DFT results

Q: What does PBE+D3(BJ) give for a sheet of BiSb₅Te₉ (#8) (2 layers)?
A: The cleavage energy E_cl is 0.46 J/m2.